DFT results

Q: What does DFT (r2SCAN) give for LiMgCuSn(111) surface (F-43m) (remark: perhaps lowered by a distortion)?
A: The surface energy is 0.5 J/m².

Task: estimate the DFT (r2SCAN) result for Sc4ZrAu5(130) surface (P4/m).
Answer: surface energy 1.3 J/m²

Task: estimate the DFT (r2SCAN) result for MnGe2O6(010) surface (Pnnm).
Answer: surface energy 1.3 J/m²

Task: estimate the r²SCAN+rVV10 result for TlEu6Ag3Te14(11-21) surface (P63/mcm) (remark: may be polar).
Answer: surface energy 0.6 J/m²

Q: What does DFT (r2SCAN) give for Ti2MoCu(102) surface (P4/mmm)?
A: The surface energy is 2.2 J/m².

Q: What does DFT (r2SCAN) give for the (010) surface of LiCo3Ni4Si14 (Immm) (no spin)?
A: The surface energy is 1.1 J/m².

Task: estimate the DFT-PBEsol result for A15 Mo3Ge(111) surface.
Answer: surface energy 2.9 J/m²

Task: estimate the DFT (r2SCAN) result for the (110) surface of AgBeAuSiTe4 (I-4).
Answer: surface energy 0.4 J/m²

Task: estimate the DFT (r2SCAN) result for Ag2Zn2ThSiO4(AsO4)2(101) surface (I41/acd) (remark: perhaps lowered by a distortion).
Answer: surface energy 1.0 J/m²

Task: estimate the r²SCAN+rVV10 result for ScAsTe3(101) surface (Pnma).
Answer: surface energy 0.3 J/m²

Task: estimate the DFT (r2SCAN) result for ScTiB4(0001) surface (P6/mmm).
Answer: surface energy 3.5 J/m²

Q: What does DFT (r2SCAN) give for Cd2ZnO3(132) surface (Imm2)?
A: The surface energy is 0.9 J/m².

Q: What does DFT (r2SCAN) give for Ba3CaMg5Bi6(21-31) surface (P31m)?
A: The surface energy is 0.4 J/m².

Task: estimate the DFT (r2SCAN) result for apatite-type Pb3Y2Si3O12(0001) surface.
Answer: surface energy 0.8 J/m²

Q: What does DFT (r2SCAN) give for Co6Ni9Ga(10-11) surface (R-3m)?
A: The surface energy is 2.3 J/m².

Task: estimate the r²SCAN+rVV10 result for the (001) surface of Ba3Sn2O5S2 (P4/mmm).
Answer: surface energy 0.3 J/m²

Q: What does DFT (r2SCAN) give for the (111) surface of Fe13Ga3 (Amm2)?
A: The surface energy is 2.1 J/m².

Q: What does r²SCAN+rVV10 give for Bi(CO3)F(011) surface (Amm2) (remark: may be polar)?
A: The surface energy is 0.9 J/m².

Task: estimate the r²SCAN+rVV10 result for RbSbS2(11-2) surface (C2/c).
Answer: surface energy 0.3 J/m²

Task: estimate the DFT (r2SCAN) result for the (103) surface of RbSnBi (I-42d).
Answer: surface energy 0.2 J/m²

Q: What does r²SCAN+rVV10 give for CsTl3Sn4S6(0001) surface (R3)?
A: The surface energy is 0.3 J/m².

Task: estimate the r²SCAN+rVV10 result for the (211) surface of cubic antiperovskite Ca3GeO (Pm-3m).
Answer: surface energy 1.1 J/m²

Q: What does DFT (r2SCAN) give for LuHfPt2Sn2(001) surface (I-42d)?
A: The surface energy is 1.6 J/m².

Q: What does r²SCAN+rVV10 give for PtSbAs(110) surface (P213)?
A: The surface energy is 1.5 J/m².